Calculated properties

At the PBEsol level, Ta₂F in Fmmm shows a density of states N(E) averaged over approximately E_F ± 0.2 eV of 0.600 states/eV per atom and a mean Fermi velocity ⟨v_F⟩ of 5.073 10⁵ m/s.